Crystal	Space group	System	Theory	Remark	Result
monoclinic ZrO2	P21/c	Sc on Zr's site next to a vacancy of O, charge +2, spin 1/2, on the O site with 3 Zr at a mean 2.09 Å, about C1 symmetry, nucleus: Sc with 6 O at 2.04 to 2.17 Å, part of the defect, 2.17 Å from the atom with the most spin	HSE06	not checked against measurements; the sign means little, as η is near 1	nuclear quadrupole coupling constant of ⁴⁵Sc -29.7 MHz; nuclear quadrupole coupling asymmetry η 0.92
ordered Hf0.5Zr0.5O2	Pc	defect pair of a H interstitial and a Sc substitutional on Hf, polar orthorhombic phase, Hf and Zr in alternate (001) planes, charge -1, spin 1/2, about C1 symmetry, nucleus: Sc with 7 O at 2.10 to 2.32 Å and 1 H at 2.36 Å, part of the defect, 3.77 Å from the atom with the most spin	DD-PBE0 on HSE06 geometries	not checked against measurements; this charge is never the stable one	nuclear quadrupole coupling constant of ⁴⁵Sc -8.07 MHz
HfO2	Pca21	Sc on Hf's site next to Ta on Hf's site, charge +1, spin 1/2, about C1 symmetry, nucleus: Sc with 7 O at 2.10 to 2.30 Å, part of the defect, 2.15 Å from the atom with the most spin	PBEsol on HSE06 geometries	not checked against measurements; the electron may be partly the host's own	nuclear quadrupole coupling constant of ⁴⁵Sc -18.8 MHz